First-principles data

ordered InGa$_{0.5}$Al$_{0.5}$O$_{3}$ in P$\bar{6}$m2, neutral O-site vacancy (next to 1 Ga and 3 In), 30-atom cell, from the pure elements
functional: LDA
remark: doubtful: it includes the strain energy of another functional's geometry
defect formation energy: 5.01 eV